First-principles data

Crystal	Symmetry	Theory	ρ [g cm⁻³]	Cohesive energy per atom [eV/atom]	D(EF) [per eV per atom]
platinum indium phosphide Pt₂InP	P4̄m2	r2SCAN+rVV10	10.40	4.91	0.362
lanthanum copper arsenide LaCu₃As₂	C2/m	DFT-r2SCAN	7.59	4.16	0.05